Computed values

| Compound | Space group | System | Method | Result |
|---|---|---|---|---|
| HfTi3O8 | P2 | +3% biaxial strain in the (001) plane, other dimensions held | DFT (r2SCAN) | average distance from each atom to its closest neighbor 1.923 Å; shortest O–X distance (X in the first shell) 1.876 Å; longest O–neighbour distance in the first coordination sphere 2.236 Å |
| LaYAl2O6 | I-42m | -1.6% uniaxial strain along [100] | PET-OMat-S (machine-learned potential) | atomic volume 11 Å³/atom |